compound & theory & remark & trap level E$_t$ − E$_v$ (0/-1) [eV] & trap depth E$_c$ − E$_t$ (0/-1) [eV] & (0/-1) charge transition level relative to the vacuum level [eV] \\
\hline
Cr_Zr point defect in suspended monolayer 1T-ZrS$_2$ & HSE & a shallow level, mostly set by the cell's size; depends on the cell's size; one charge is never the lowest in HSE06 (negative U); such values missed their lab check & 0.24 & 1.82 & -6.87 \\